Simulation summary

crystal & symmetry & system & method & remark & result \\
\hline
bare, unpassivated (110) GaAs & - & N atom (bonded to H and 2 Si, and to Ga of the surface) of intact adsorbed SiMe3(NHSiMe3), coverage 0.74 per nm² & HSE06 ΔSCF on r²SCAN+rVV10 geometries & not checked against measurements & core-level N 1s binding-energy shift (relative to N bonded to H and 2 Si in gaseous SiMe3(NHSiMe3)) 0.58 eV \\
Si3N4 on the polar faces of Al0.25Ga0.75N & - & N atom (bonded to 3 Si at 1.65 to 1.71 Å; 4.6 Å from the defect's centre; 3.7 Å into the amorphous Si3N4 from the interface at the N face (000-1) of Al0.25Ga0.75N) at an N vacancy (charge -1; 0.8 Å into the Al0.25Ga0.75N from the interface at the N face (000-1) of Al0.25Ga0.75N) in a stack & PBEsol ΔSCF on HSE06 geometries & atoms' shifts narrowly missed their lab check; one small model of the interface; includes this model's interface dipole & core-level N 1s binding-energy shift (relative to the mean line inside the Al0.25Ga0.75N without the defect) -0.49 eV; initial-state part of the N 1s shift (relative to the mean line inside the Al0.25Ga0.75N without the defect) -1.31 eV; final-state (screening) part of the N 1s shift (relative to the mean line inside the Al0.25Ga0.75N without the defect) 0.82 eV \\
diamond-cubic germanium & Fd$\bar{3}$m, No. 227 & $\mathrm{N_{Ge}}$-$\mathrm{Ga_{Ge}}$ associate, at the measured lattice, charge 0, atom: N with 3 Ge at 2.08 to 2.09 Å and 1 Ga at 2.18 Å, part of the defect & HSE06 ΔSCF on r²SCAN geometries & such values missed their lab check; one k-point can split like atoms by about 0.3 eV; less sure, as charge may have moved towards the hole & core-level N 1s binding-energy shift (relative to N on Ge's site at charge -1) 1.34 eV \\
coherently strained Al$_{0.25}$Ga$_{0.75}$N on GaN(0001) & - & N atom (bonded to 4 Ga at 1.86 to 2.01 Å; 3.2 Å from the defect's centre; 6.1 Å into the GaN from the interface at the N face (000-1) of GaN) at an N vacancy (charge +3; 6.2 Å into the GaN from the interface at the N face (000-1) of GaN) in a stack & HSE06 ΔSCF & atoms' shifts narrowly missed their lab check; one small model of the interface; the alloy is an ordered stand-in & core-level N 1s binding-energy shift (relative to the mean line inside the GaN without the defect) 1.30 eV \\